DFT results

[r²SCAN] sapphire (alumina), hafnium substituting for aluminum, defect charge of +1: on-site spring constant k_min of hafnium in the most compliant direction = 28.1 eV/Å², on-site IFC of Hf (intermediate axis) = 36.4 eV/Å², on-site spring constant k_max of hafnium in the direction of greatest stiffness = 36.4 eV/Å²